Simulation summary

Calculations on polar Pca2₁ HfO₂ with cation-site fractions of 3.12% La and 3.12% Ta (stress-free, single Hf₃₀LaTaO₆₄ special quasirandom structure, collective polarization reversal through the nonpolar tetragonal intermediate) with DFT (PBEsol) (remark: not checked against measurements) yield an energy barrier to polarisation reversal, ΔE_b of 70.8 meV per formula unit, an E_reversed − E_initial (dopants fixed in place) of -3.4 meV per formula unit and a ½ΔP on switching, c-axis component of 53.4 μC/cm2.

Calculations on intact adsorbed benzotriazole on clean Ru(0001) surface (0.99 nm⁻² coverage) with r²SCAN on r²SCAN+rVV10 geometries yield a work function after adsorption of 3.90 eV.

Calculations on a two-atom system of uncharged Y and Sb in free space (lowest-energy state found, with respect to the isolated atoms) with scalar-relativistic CCSD(T) (remark: not checked against measurements) yield a V(r = 0.4 Å) of 5491.7 eV, a V(r = 0.45 Å) of 3908.1 eV, a V(r = 0.5 Å) of 2883.3 eV, a V(r = 0.6 Å) of 1674.4 eV, a V(r = 0.7 Å) of 1000.0 eV and a V(r = 0.8 Å) of 600.3 eV.

With r²SCAN+rVV10, we obtain for the reaction Br(g) → Br(surface) on Mo(110) + 7.2 Br/nm² (adsorbed on the bare surface) (cell area 0.84 nm²) (remark: this method missed its lab check) an average ΔE of reaction over the coverage range from zero to the present coverage of -4.04 eV.